According to r²SCAN, NbV2Rh (Ama2) has a L* of 86, a CIE 1976 a* coordinate of -1, a CIELAB b* of 6 and a metric chroma C*ab of 6.